Calculated properties

[RPBE] Ta at the Σ13 (510)[001] symmetric tilt grain boundary in fcc Cu, 1.02 solute atoms per nm² (remark: the same calculation in r2SCAN missed its lab check): segregation energy from its most stable site in bulk Cu (negative if bound) (most stable site) = -0.78 eV